We ran r2SCAN+rVV10 on an unsupported 2-cation-layer HfO2 (-111) slab cleaved from the monoclinic P21/c phase (zero adsorbate coverage) (remark: not checked against measurements) and found that its surface formation energy (mean of both faces) is 1.5 J/m2, its E_rel (reference: bulk monoclinic P21/c) is 990.7 meV per cation and its absolute value of the vacuum-level discontinuity across the film is 0.00 eV.
When an unsupported 8-cation-layer ZrO2 (110) slab cleaved from the monoclinic P21/c phase (1 HCl(ads) per side per cell, cell area 39 Å²) is calculated with PBEsol on r2SCAN+rVV10 geometries (remark: not checked against measurements), the surface formation energy (mean of both faces, relative to the crystal and free HCl at 0 K) is 0.5 J/m2, the ΔE vs. bulk m-phase (P21/c) and free HCl at 0 K is 150.3 meV per cation and the mean HCl uptake energy per molecule, relative to the adsorbate-free film (negative if downhill) is -2.100 eV.